Computed values

rhombohedral BiSb3Te6 in R3m, temperature: 900, bands: hse06, doping: 19
functional: Boltzmann transport in two models of scattering (r2SCAN's bands fitted to HSE06's, with spin-orbit coupling)
two-signed thermopower at 900 K: 0.0 uV/K